Calculated properties

orthorhombic Al1 Fe6 Ta5 (No. 71) was studied in r2SCAN, where its resistivity times mean free path along worst axis equals 22.2 ×10⁻¹⁶ Ω m².
VMoCoPt (Pmmm) was studied in r2SCAN, where its resistivity times mean free path along worst axis equals 13.1 ×10⁻¹⁶ Ω m².
Sr3Pd3Ga2 (Cmcm) was studied in r2SCAN, where its resistivity times mean free path along worst axis equals 52.9 ×10⁻¹⁶ Ω m².
Within r2SCAN, tetragonal Cu5 Mg4 Sc1 (No. 123) is found to have a resistivity times mean free path along worst axis of 12.3 ×10⁻¹⁶ Ω m².
Within r2SCAN, hexagonal Al3 Rh1 Y2 (No. 194) is found to have a resistivity times mean free path along worst axis of 32.6 ×10⁻¹⁶ Ω m².
Mg5In6 (P-1) was studied in r2SCAN, where its resistivity times mean free path along worst axis equals 12.2 ×10⁻¹⁶ Ω m².
Within r2SCAN, monoclinic Ag5 La4 Pt2 (No. 10) is found to have a resistivity times mean free path along worst axis of 27.3 ×10⁻¹⁶ Ω m².
Within r2SCAN, orthorhombic Ca2 Mg5 Pt3 (No. 36) is found to have a resistivity times mean free path along worst axis of 23.2 ×10⁻¹⁶ Ω m².